First-principles data

gas-phase reaction RuBr3 + H2 → RuHBr2 + HBr
functional: CCSD(T)//PBE0-D3(BJ)
remark: not checked against measurements; the program warned about an electronic state
ΔH(298 K) of reaction: 13.2 kJ/mol

gas-phase ligand exchange Al(CH3CH(CH3)O)(CH3)2 + BH3 → AlH(CH3CH(CH3)O)(CH3) + BH2CH3
functional: ωB97M-V//ωB97X-D3(BJ)
remark: not checked against measurements
molar reaction enthalpy ΔrH at T = 298 K: -11.4 kJ/mol
ΔGr at 1 bar and 100 °C: -14.0 kJ/mol
ΔGr at 1 bar and 200 °C: -15.0 kJ/mol
ΔGr at 1 bar and 300 °C: -16.0 kJ/mol
ΔGr at 1 bar and 400 °C: -17.0 kJ/mol